First-principles data

At the HSE06 hybrid DFT level, the (B_Si–N_O) defect complex in low quartz (SiO2) (charge +1, spin 1/2, about C1 symmetry, nucleus: O with 1 B at 1.32 Å and 1 Si at 1.65 Å, 2.4 Å from the atom with the most spin) shows an isotropic ¹⁷O hyperfine coupling a of -8.90 MHz, an axial ¹⁷O hyperfine coupling b (A∥ = a + 2b) of -1.91 MHz, a quadrupole coupling eQVzz/h of ¹⁷O of -5.18 MHz, a field-gradient asymmetry η of 0.65, a net spin on the atom (in its Voronoi cell) of 0.010 electrons and a net s spin on the atom (in its PAW sphere) of 0.001 electrons.